Computed values

crystal & system & method & remark & atom-to-atom spread (1σ) of the initial-state In 1s shift [eV] & minimum initial-state ΔBE(In 1s) referenced to the average BE [eV] & ΔBE_max(In 1s) (initial-state approximation, referenced to the site average) [eV] \\
\hline
amorphous InGaZnO4 of low density (4.75 g/cm³) & 24 In atoms, defect-free, quenched sample 7 & r²SCAN & not checked against measurements; a learned potential made the glass & 0.30 & -0.83 & 0.52 \\